DFT results

Within PBEsol, ordered SrTe0.75S0.25 (Pm-3m) (+1% [001] uniaxial strain) is found to have a mean electronic relative permittivity of 5.910 and a long-wavelength refractive index (mean over directions) of 2.431.
AsSeI (C2/m) was studied in AK13, where its mean electronic relative permittivity equals 9.993 and its long-wavelength refractive index (mean over directions) equals 3.161.
Within PBEsol, As1 B3 P2 (Pmm2) (external pressure of 8 GPa) (remark: doubtful) is found to have a mean electronic relative permittivity of 9.542 and a long-wavelength refractive index (mean over directions) of 3.089.
PbBiPO6 (P312) was studied in PBEsol (remark: doubtful), where its mean electronic relative permittivity equals 5.697 and its long-wavelength refractive index (mean over directions) equals 2.387.
Ge1 Mg6 O8 (Fm-3m) was studied in BLYP, where its mean electronic relative permittivity equals 3.009, its long-wavelength refractive index (mean over directions) equals 1.735 and its birefringence (extraordinary less ordinary index) equals 0.000.
In1 N4 Sc2 Y1 (P2/m) was studied in PBEsol (remark: doubtful), where its mean electronic relative permittivity equals 10.44 and its long-wavelength refractive index (mean over directions) equals 3.231.
Within PBEsol, Ag2 Al1 Ga1 O4 (P2/m) (remark: doubtful) is found to have a mean electronic relative permittivity of 6.165 and a long-wavelength refractive index (mean over directions) of 2.483.
Au1 Ca2 P1 (R3m) was studied in N12 (remark: doubtful), where its mean electronic relative permittivity equals 11.38 and its long-wavelength refractive index (mean over directions) equals 3.373.
Within r²SCAN, Cs2 I6 Po1 (Fm-3m) ((110) biaxial strain, ε = +3%) is found to have a mean electronic relative permittivity of 4.223 and a long-wavelength refractive index (mean over directions) of 2.055.
As4 Ir1 Rh3 Ti4 (P-43m) was studied in PBEsol (remark: doubtful), where its mean electronic relative permittivity equals 18.58 and its long-wavelength refractive index (mean over directions) equals 4.311.
Within PBEsol, ZnCdSeTe (P3m1) (remark: doubtful: the k-mesh, or the interpolation on it, may be too coarse) is found to have a mean electronic relative permittivity of 8.462.
Sc3In2N5 (Immm) (+3% biaxial strain in the (100) plane, other dimensions held) was studied in PBEsol (remark: doubtful), where its mean electronic relative permittivity equals 10.47 and its long-wavelength refractive index (mean over directions) equals 3.236.